Simulation summary

* Li3ClIBr (Cc, monoclinic): PBEsol+D3 (remark: doubtful) hole mass (harmonic mean over directions) 1.589 m_e
* Sr4GeSe5 (I4): vdW-DF2 mean electron effective mass 0.49 electron masses
* BeCaBaSb2 (Cmc2_1, orthorhombic): PET-MAD-S 1.6+D3(BJ) (machine-learned potential) volume 29 Å³ per atom
* ordered Na0.5Li0.5NbO2 (P-3m1, trigonal), superlattice with a 1 + 1 repeat: PET-MAD-S 1.6 (machine-learned potential) bulk modulus 136 GPa